formula  symmetry  system  method  remark  result  lab value
cubic Au1 Zn2 Zr1  Fm-3m  -  HSE06  -  calculated band gap 0.0 eV  -
rhombohedral Al1 Ga1 S6 Zn3  R3m  -  PBEsol  -  bulk modulus 71 GPa  -
triclinic Br1 Cl2 P1  P1  -  HSE06+D3(BJ)  -  calculated smallest direct gap 3.686 eV; hole mass (harmonic mean over directions) 0.780 m_e  -
Sr2Tl3GaP4  Cm  -  SOGGA11  -  energy of formation -0.5 eV/atom  -
tetragonal Br1 In1 O4 Sb2  P4/mmm  -  r²SCAN+D4  -  energy of formation -1.6 eV/atom  -
orthorhombic ordered Ga0.8Al0.2P0.6As0.4  Imm2  -  MACE-MPA-0 (machine-learned potential)  -  bulk modulus 80 GPa  -
Ta2Ge  I4/mcm  -  mBEEF  -  energy of formation -0.3 eV/atom  -
orthorhombic Cd2 Mg1 Se3  Cmc2_1  under biaxial strain of -1% in the (001) plane  PET-OMAD-S (machine-learned potential)  -  volume 27 Å³/atom  -
Cd4SSe2Te  R3m  -  PET-MAD-S 1.6 (machine-learned potential)  -  shear modulus (Hill average) 28.35 GPa; Young's modulus (Hill average) 73.98 GPa; elastic constant C11 97.32 GPa; elastic constant C12 44.10 GPa; elastic constant C13 45.92 GPa; elastic constant C33 101.6 GPa  -
trigonal As2 Ba1 Cu2 La1  P-3m1  -  PBEsol  -  energy of formation -0.9 eV/atom  -
MgTl2Te4  R-3m  -  rVV10  -  volume 37 Å³/atom  -
SrCaO2  P4/mmm  3 + 3 superlattice  revTPSS  -  energy of formation -2.9 eV/atom  -
Y6AlGaCN  F-43m  -  LDA  -  volume 21 Å³/atom  -
rhombohedral F6 Ir1 Na1  R-3  [1-100] axis strained uniaxially by -1.5%  PBEsol  -  net moment 0.2 μB/atom  -
orthorhombic Au1 Ni1 Sr1 Zn2  Cmcm  -  HSE06  -  energy of formation -0.3 eV/atom  -
Ca1 O1  -  at a pressure of 12 GPa  SCAN+rVV10  -  calculated band gap 4.1 eV  Ca1 O1 (Fm-3m) at ambient pressure: band gap = 7.0 eV
Hf2AlC MAX phase  -  -  r2SCAN  without LO-TO splitting  top optical phonon 601 cm-1  -
orthorhombic Hf2 N1 Zr1  Cmmm  -  PBEsol  -  energy of formation -1.0 eV/atom  -
kesterite Cu2ZnGeS4  I-4  under biaxial strain of +1% in the (100) plane  optB88-vdW+U  -  calculated smallest direct gap 1.220 eV  unstrained Cu2ZnGeS4 (kesterite, I-4): optical gap = 1.85 eV (powder, 298 K, direct-transition Tauc plot, synthesized with 5% sulfur excess, diffuse reflectance)
monoclinic Mo1 Si2 Ti1  C2/m  fixed TiNbSi2 cell  HSE06  -  density of states within about 0.2 eV of the Fermi level 0.510 states/eV per atom; mean Fermi velocity 5.656 10⁵ m/s  -
trigonal Be5 Mg1 S2 Te4  P3m1  [0001] axis strained uniaxially by -3%  CHGNet 0.3.0+D3(BJ) (machine-learned potential)  -  volume 20 Å³/atom  -
cubic C1 Mg2  Fm-3m  under biaxial strain of -1.5% in the (001) plane  vdW-DF3-opt1  without LO-TO splitting  top optical phonon 431 cm-1  -
monoclinic Br1 Ga1 I2  Cm  -  BEEF-vdW  -  energy of formation -0.8 eV/atom  -
Cd2Zn3S2Te3  R3m  +0.8% biaxial strain in the (0001) plane  HSE06  without LO-TO splitting  top optical phonon 311 cm-1  -
Pt2Mo-type MoNi2  Immm  -1.5% biaxial strain in the (001) plane  LDA  -  calculated band gap 0.0 eV  -
TaNbPt2  C2/m  +0.8% biaxial strain in the (001) plane  PET-MAD-S 1.6 (machine-learned potential)  -  energy relative to the unstrained cell 2.938 meV/atom; mean in-plane stress, positive in tension 3.504 GPa  -
AgHg2InSe4  I-42m  -  HSE06  -  calculated smallest direct gap 0.377 eV; hole mass (harmonic mean over directions) 0.118 m_e  -
10H-ZnS  P6_3mc  (0001) plane strained biaxially by -2.4%, remaining dimensions unchanged  LDA  -  calculated band gap 2.2 eV  unstrained ZnS (phase not stated): band gap = 3.7 eV (0 K)
hexagonal Ag1 Li5  P-62m  -  TPSS  -  volume 18 Å³/atom  -
monoclinic Br1 Cl4 I1 Tl2 Zr1  Cm  under biaxial strain of +3% in the (001) plane  DD-r²SCANH  -  calculated band gap 4.5 eV  -
triclinic Ag1 Au1 Ba1 O4 Sr1  P-1  -  SevenNet-l3i5 (machine-learned potential)  -  energy of formation -1.4 eV/atom  -
cubic K2 Nb1 O6 Sb1  Fm-3m  -  QSGW  -  calculated band gap 5.3 eV  -